Calculated properties

Task: estimate the HISS result for SrZrSe3(010) surface (space group Pnma) (t_film = 5.9 Å).
Answer: E_vac − E_CBM 4.1 eV